Calculated properties

According to r²SCAN+rVV10, the etch step H(g) → H (on its neighbour Si), with the surface's Ge-Si parted (the first reaction of H• near the Ge-Si dimer bond of (*Si)2(*SiCl)GeCl) on Si0.5Ge0.5(100)-(2×1), with one Cl on each dimer atom (near the site: one Si atom starts bonded to Cl at 2.04, Ge at 2.38, Ge at 2.39, Ge at 2.46 Å, 1.22 nm² cell) (remark: its electronic state is in doubt; one random arrangement of the alloy) has a zero-point energy correction to the reaction energy, from separated reactants to product of 0.21 eV.

According to HSE06 on r²SCAN geometries, an In atom (bonded to 4 O; to 5 O without the defect; 2.58 Å from the defect) at an O vacancy (charge +2; the missing O was bonded to 2 In and 2 Zn; nearest metals Zn at 2.4 Å, In at 2.6 Å, Zn at 2.6 Å, In at 2.7 Å and In at 3.3 Å) in amorphous In-Ga-Zn oxide (In:Ga:Zn = 5:1:3) (remark: such values missed their lab check, which had only other elements; a learned potential made the glass; includes a lasting rearrangement of the glass) has a ¹¹⁵In NQCC (C_Q) of 227 MHz.

At the DD-PBE0 on HSE06 geometries level, Ge_La in hexagonal lanthanum(III) oxide (charge 0, spin 1/2, about C3v symmetry, nucleus: La with 7 O at 2.34 to 2.78 Å, 6.65 Å from the atom with the most spin) (remark: this charge is never the stable one) shows a site spin magnetisation (Voronoi-cell integration) of 0.000 electrons.

According to PBEsol ΔSCF on r²SCAN geometries, the Al_Si–P_Si pair in 4H-carborundum (4H polytype, charge 0, on the Si site with 4 C at 1.88 to 1.89 Å, atom: C with 1 P at 1.77 Å, 2 Si at 1.88 to 1.89 Å and 1 Al at 2.01 Å, 1.8 Å from the defect) (remark: such values missed their lab check) has a C 1s BE shift referenced to the same crystallographic site in the pristine host of 0.14 eV and a C 1s XPS chemical shift vs. the mean of all carbon sites in the defect-free crystal of 0.11 eV.

At the DD-RSH-CAM level, a cerium atom occupying a germanium lattice site in alpha-germanium(II) selenide (remark: a further charge may be stable; not checked against measurements) shows a highest thermodynamically stable charge state of 1 e and a minimum stable charge q_min of 0.00 e.

According to r²SCAN, the B_In–Hᵢ pair in zinc blende indium(III) phosphide (charge +1, C3v symmetry, local vibrational mode: the 9th highest of 10, mostly of atoms other than the defect's H and B, in a phonon gap) has a 3rd highest kinetic energy distribution (KED) fraction among the 3 phosphorus atoms 1.97 Å from the defect's boron of 0.02 and a fraction of the mode's kinetic energy localized on the defect's H atom of 0.02.

According to HSE, the Li_Ga–S_N pair in wurtzite gallium(III) nitride in P6₃mc, hexagonal (charge 0, spin 1/2, about Cs symmetry, nucleus: Ga with 4 N at 1.94 to 1.96 Å, 3.51 Å from the atom with the most spin, mean of 2 alike) (remark: the isotropic part lacks core polarization) has a gallium-69 hyperfine parameter along the principal axis of weakest coupling of -3.98 MHz, an intermediate-magnitude principal value of the ⁶⁹Ga hyperfine tensor of -5.00 MHz and a largest-magnitude principal value of the ⁶⁹Ga hyperfine tensor of -5.32 MHz.

At the BEEF-vdW on rev-vdW-DF2 geometries level, an ordered monolayer of the silanetriol C12H28O3Si (O-H* + R-Si(OH)3 → O-Si(OH)2R* + H2O, R = dodecyl) on hydroxylated monoclinic-phase HfO₂ (1̄11) bearing 2.3/nm² terminal OH and 2.3/nm² bridging OH (remark: not checked against measurements; the silanes aren't cross-linked; a small difference, which magnifies errors; at one density or more, protons moved, so the layer isn't quite the equation's product; at one density or more, includes a rearrangement of the surface) shows an incremental reaction energy per added molecule (2.29 → 4.58 nm⁻², negative if exothermic) of -0.1 eV.

According to GGA-PBEsol, the band of the symmetric N-H stretch of NH2 bonded to Hf (the higher in wavenumber of 2 such; one mode per cell) at the reacting site after the step N-HfCl2(NH2)* + NH3 → N-HfCl(NH2)2* + HCl (earlier: HfCl4 binds at N-H and loses Cl as HCl, then NH3 replaces the grafted group's Cl with NH2, releasing HCl) on β-Si₃N₄(0001) (NH₂: 6.0 nm⁻², NH: 6.0 nm⁻²) (simulation cell of 1.5 nm²) (remark: the product may have lower forms) has an average length of the stretching bonds of 1.023 Å.

According to PBEsol ΔSCF on r²SCAN+rVV10 geometries, a Si atom (in ClH2Si; bonded to 2 H and Cl, and to O of the surface) of reacted SiH2Cl2 (split into ClH2Si (on O) and Cl (on In)) on clean In₂O₃(111) (bixbyite, space group Ia-3) (coverage = 0.56/nm2) (remark: its lab check passed, but had no case like this; other products may be lower) has a binding energy E_b of the silicon 2p3/2 level with respect to the vacuum level of the surface without adsorbates (calibrated to one measured line) of 107.54 eV.

At the ωB97M-V/SMD//B3LYP-D4 level, the first transition state in the aqueous cleavage of the Sc-N bond of ScF2(H2O)-NHSc(OH)2(H2O) (a cluster model of ScN) by HF (3 further explicit waters, etchant at 1 mol/L, a path on which the metal first binds the new group; at this point: Sc-F forms) shows a Sc(central)–N(leaving) Wiberg index of 0.44, an IAO charge on the central Sc atom of 1.47 e, an IAO-derived partial atomic charge on the N being displaced of -1.02 e and a Wiberg index of the developing Sc···F bond of 0.10.

At the rev-vdW-DF2 level, an ordered monolayer of the sulfonic acid C4H10O3S (R-SO3H → RSO3* + ½ H2, R = butyl) on bare Cu(100) (5.26 molecules per nm², 2 per cell) (remark: this kind of calculation missed its lab check; such tilts were far too large) shows an avg. tail tilt vs. surface normal of 27 °.

At the r²SCAN level, Pt on Al's site in wurtzite AlN in P63mc (net spin 1 μB at charge -2 and 0 μB at charge -3) (remark: such values missed their lab check) shows a full width at half maximum of the emission band at 0 K for hole capture at charge -3 of 0.40 eV.

At the PBEsol on r²SCAN geometries level, Ga_Ta in a-Cu₅₀Ta₅₀ (unweighted average over sites) (remark: the same calculation in r2SCAN missed its lab check; a learned potential made the glass; only 2 sites gave a value; sites were chosen for an easy hop of the host's atom) shows an activation energy offset from tantalum self-diffusion by vacancy hopping (migration energy difference minus vacancy binding energy) of -0.11 eV.

According to RPBE//r²SCAN+rVV10, the reaction O-V(NEtMe)3* → O-VH(NEtMe)2* + MeN=CHMe (β-hydride elimination; following O-H* + V(NEtMe)4 → O-V(NEtMe)3* + HNEtMe; the grafted V is bonded to one O of the surface) on α-cristobalite SiO2(101) with 4.9 single silanols per nm² (1.63 nm² cell) (remark: not checked against measurements) has an energy of reaction to the separated products of 1.23 eV, a reaction energy, final state = products on the surface before desorption of 1.09 eV and a desorption energy of the gaseous product of 0.14 eV.

According to r²SCAN+rVV10, the reaction N-H* + SiH3(NiPr2) → N-SiH3* + HNiPr2 (first ligand exchange) on 2×1-reconstructed silicon (100) surface with each dimer capped by one NH₂ and one H, every NH₂ at the same end along the row (simulation cell of area 1.18 nm²) has a product bond length r(Si–N) for the newly formed bond of 1.72 Å.

At the HSE level, the C_O–C_O pair in alpha-aluminium oxide (charge 0, spin 1, about C1 symmetry, nucleus: Al with 5 O at 1.86 to 2.01 Å and 1 C at 1.98 Å, 1.98 Å from the atom with the most spin, mean of 2 alike) (remark: the isotropic part lacks core polarization) shows an isotropic hyperfine parameter a for ²⁷Al of 75.5 MHz and a ²⁷Al anisotropic hyperfine constant b (A∥ = a + 2b) of 5.95 MHz.

At the ωB97X-D3(BJ) level, gaseous MoF5(hmds) (name: (bis(trimethylsilyl)amido)pentafluoromolybdenum) shows a Mo Hirshfeld charge of 1.05 e, a minimum Hirshfeld charge on a single F atom of -0.27 e, a highest Hirshfeld charge on any F atom of -0.21 e and a Hirshfeld charge on the bis(trimethylsilyl)amido ligand of 0.06 e.

According to TASK on r²SCAN geometries, rutile GeO₂ (P42/mnm) with Si/(Si+Ge) = 4.17% (1.5×10²¹ cm⁻³) (neutral dopants in a periodic supercell, undoped r2SCAN lattice parameters, without SOC) (remark: not checked against measurements) has a host-band free-carrier count per dopant of 0.00.

At the RPBE level, diffusion of the interstitial H along the coincidence interface of tetragonal MoSi2(110) with Si-terminated 3C-SiC(111) (periodic interface cell with 4:9 surface cells, 0.1° between the lattices, SiC strain -2% × -2.3%) (remark: the same calculation in r2SCAN missed its lab check; an idealized interface) shows a migration energy along [1̄11] of 1.00 eV, an activation energy for in-plane migration normal to [1̄11] of 1.00 eV, an excess migration barrier over bulk for the easiest direction of 0.64 eV and a migration barrier in the easiest direction minus the bulk's, plus the segregation energy of -0.52 eV.

According to ωB97X-D3(BJ), the saddle point for gas-phase formation of CH₃Si(CH₃)₂SiCl₂CH₃ from Si(CH₃)₄ and SiCl₂ by insertion (on the S = 0 spin surface) has an imag. freq. (abs. value) of 366 1/cm and a net charge of the first reactant fragment from Hirshfeld population analysis of 0.16 e.

At the ωB97M-V//ωB97X-D3(BJ) level, the reaction of Ga(C₂H₅)₂(NH₂) with NH₃ to form Ga(C₂H₅)(NH₂)₂ and C₂H₆ in the gas phase shows a heat of reaction ΔH at 298 K of -54.8 kJ/mol, a ΔG_rxn (100 °C, 1 bar) of -63.3 kJ/mol, a ΔG_rxn (200 °C, 1 bar) of -66.0 kJ/mol, a ΔG_rxn (300 °C, 1 bar) of -68.7 kJ/mol and a ΔG_rxn (400 °C, 1 bar) of -71.5 kJ/mol.

At the RPBE on r²SCAN+rVV10 geometries level, a wurtzite Ga₀.₆₇Sc₀.₃₃N(0001) film sandwiched between two Cu(111) electrodes under short-circuit boundary conditions (8 cation layers, ordered zigzag chains of the minority cation, mismatch taken up by straining the fcc Cu, abrupt interfaces, no domain walls) (remark: the same calculation in HSE06 missed its lab check) shows an electron Schottky barrier height with polarization pointing away from the interface of 1.64 eV, an electron Schottky barrier height with polarization pointing toward the interface of 1.66 eV, a hole barrier height for polarization directed away from the interface of 1.54 eV and a hole Schottky barrier height with polarization pointing toward the interface of 1.52 eV.

At the RPBE ΔSCF on r²SCAN+rVV10 geometries level, an O atom (bonded to C and Ru; O-C 1.27 Å, O-Ru 2.05 Å) of intact adsorbed Ru(acac)3 on adsorbate-free Ru(0001) (coverage = 0.63/nm2) (remark: not checked against measurements; partly dissociated, with a bond stretched by over 18%; a charge-transfer final state, so the main line may lie higher) shows a shift in O 1s core ionisation energy (binding energy plus adsorbate-free surface work function) relative to oxygen attached to 2 H in H₂O gas of -3.71 eV.